DFT results

Calculations on neutral interstitial Pb (Pb_{i}) in Pb2SnS2Se (space group P3m1, no. 156) (24-atom supercell) with PBE yield a maximum change in position of a host atom of 1.159 Å. With PBE, we obtain for a (11-20) slab of PdNi (space group R-3m, no. 166) (4.0 Å thin film) a N(E) within ~0.2 eV of E_F of 1.852 states/eV per atom, a DOS spin polarization near E_F of -76.78 % and a maximum spin magnetic moment on a single atom of 0.949 μ_B. Calculations on a (11-20) slab of ordered In0.8Al0.2Sb (space group R3m, no. 160) (9.1 Å thin film) with PBEsol yield a CBM depth below vacuum of 3.9 eV. With PBEsol, we obtain for CaGaN (space group P4/nmm) a lattice parameter along the a axis of 3.538 Å, a lattice parameter c of 7.467 Å, a theoretical density of 4.398 g/cm^3, a mean nearest-neighbour distance of 2.027 Å and a shortest interatomic distance of 1.845 Å. Measurements on CaGaN (P4/nmm) find a = 3.57, c = 7.558 Å (Z phase, filled θ-CuTi type). Measurements on CaGaN (phase not stated) find a density of 4.29 g/cm³ (tetragonal). With PBEsol, we obtain for a (100) slab of ordered Ga0.8Al0.2Bi (space group Imm2, no. 44) (6.7 Å thin film) a γ_surf of 0.4 J/m2. With rVV10, we obtain for a neutral vacancy on the Se sublattice (VSe) (next to 1 Ge and 2 Sn) in ordered Sn0.25Ge0.75S0.25Se0.75 (space group Pm, no. 6) (32-atom supercell) an average outward movement of the atoms coordinating the defect site of -0.402 Å and a maximum change in position of a host atom of 0.463 Å. With PBEsol, we obtain for Ga2Al4P2SbAs3 (space group P1, no. 1) (remark: doubtful) a CBM effective mass of 0.33 m0. Calculations on P incorporated on the Sb sublattice (PSb) in cubic Ti3Sb (25% P-doped) with PBE yield a N(E) within ~0.4 eV of E_F of 1.266 states/eV per atom. Calculations on a neutral vacancy on the Hf sublattice (VHf) in a sheet of Hf2ZrS4Te2 (36-atom supercell) with PBEsol yield an ionization energy of 5.7 eV. With PET-OMat-S (machine-learned potential), we obtain for a (010) slab of W3GeSi5 (space group Fmm2, no. 42) (6.9 Å thin film) a γ_surf of 2.1 J/m2. With PBEsol, we obtain for the (11-20) surface of NbVCO (space group R3m) (4.6 Å film) a N(E) within ~0.2 eV of E_F of 0.624 states/eV per atom. Calculations on a (11-20) slab of Si3GeSn2 (space group P3m1, no. 156) (H-passivated thin film, t = 4.1 Å) with PBEsol yield an excess energy per unit surface area vs. the bulk and free H2 molecules of 0.146 J/m2. Calculations on the (0001) surface of MoAlSi (space group P3212) (6.6 Å film) with LDA yield a N(E) within ~0.2 eV of E_F of 0.813 states/eV per atom. With r²SCAN, we obtain for HfZrTiN3 (space group Imm2, no. 44) a N(E) within ~0.2 eV of E_F of 0.372 states/eV per atom. With PBE, we obtain for Ga2NAs (space group P3m1, no. 156) a N(E) within ~0.2 eV of E_F of 0.133 states/eV per atom and a Fermi-surface average of v_F of 4.066 10⁵ m/s. With PBEsol, we obtain for L21 ScCu2In a N(E) within ~0.2 eV of E_F of 0.380 states/eV per atom and a Fermi-surface average of v_F of 6.050 10⁵ m/s. With PBE, we obtain for MgSn3PbSe3Te2 (space group Cm, no. 8) a computed bandgap of 0.3 eV. With PBEsol, we obtain for ordered Sn0.25Ge0.25Si0.5O2 (space group P1, no. 1) a volume per atom of 16 Å³ per atom. Calculations on Ga incorporated on the Al sublattice (GaAl) in RuAl2 (space group P4/mmm, no. 123) (1/16 substitution) with PBEsol (remark: doubtful) yield a substitutional energy of 0.2 eV. With PBEsol, we obtain for a (11-20) slab of ferroelectric LiTaO3 (10.3 Å thin film) a γ_surf of 1.3 J/m2. With PET-OMat-S (machine-learned potential), we obtain for CdHgZnTe3 (space group Imm2, no. 44) a wavenumber of the lowest-lying optical phonon at the Brillouin zone centre (negative if imaginary) of 26.31 cm⁻¹. Calculations on KH2OBrCl2 (space group Pc, no. 7) with PBEsol yield an average distance between Br and its 2 nearest neighbours of 2.399 Å and an average distance between Cl and its 2 nearest neighbours of 2.269 Å. Calculations on a (001) slab of Pt (space group Fm-3m, no. 225) (6.0 Å thin film) with PBE+rVV10L yield a work function φ of 5.8 eV. As measured, Pt (Fm-3m) has a work function of 5.6 eV (before Cs adsorption). With PBE, we obtain for ordered Ge0.75Si0.25O2 (space group P2/m, no. 10) a Debye characteristic temperature from elastic data of 781.9 K.